When the As_Si–O_i pair in α-quartz silica (charge 0, C1 symmetry, atom: the defect's O, with 1 As and 3 O as neighbours) is calculated with RPBE at r²SCAN's lattice, the single-atom (Einstein) wavenumber (stiffest axis, with all other atoms held) is 696 cm-1. When C on Si's site next to a vacancy of Si in diamond cubic Si (Fd-3m) (charge -1, Cs symmetry, atom: the defect's C, with 3 Si as neighbours) is calculated with r²SCAN, the single-atom (Einstein) wavenumber (stiffest axis, with all other atoms held) is 715 cm-1, the single-atom (Einstein) wavenumber (middle axis, with all other atoms held) is 708 cm-1 and the single-atom (Einstein) wavenumber (softest axis, with all other atoms held) is 322 cm-1. We ran HSE06 at r²SCAN's lattice on the Cl_C–N_C pair in 4H-silicon carbide (P63mc, #186) (4H polytype, charge 0, C1 symmetry, atom: the defect's N, with 3 Si as neighbours) (remark: the structure may be metastable in r2SCAN) and found that its single-atom (Einstein) wavenumber (stiffest axis, with all other atoms held) is 803 cm-1. When the C_O–Ti_Hf pair in hafnia (Pca21, #29) (charge -2, at a 4-fold site of O, C1 symmetry, atom: the defect's C, with 1 Ti, 3 Hf and 4 O as neighbours) is calculated with r²SCAN, the single-atom (Einstein) wavenumber (stiffest axis, with all other atoms held) is 831 cm-1, the single-atom (Einstein) wavenumber (middle axis, with all other atoms held) is 654 cm-1 and the single-atom (Einstein) wavenumber (softest axis, with all other atoms held) is 600 cm-1. When C on Si's site next to Hf on Si's site in β-Si3N4 (P63/m) (charge +1, C1 symmetry, atom: the defect's C, with 3 N as neighbours) is calculated with r²SCAN, the single-atom (Einstein) wavenumber (stiffest axis, with all other atoms held) is 1155 cm-1, the single-atom (Einstein) wavenumber (middle axis, with all other atoms held) is 1095 cm-1 and the single-atom (Einstein) wavenumber (softest axis, with all other atoms held) is 636 cm-1.